Simulation summary

DFT-r2SCAN predicts that a (11-20)-oriented surface of BaVRuO6 (space group P312, trigonal) (5.1 Å thick) (remark: not the ground state) has a CBM depth below vacuum of 4.64 eV.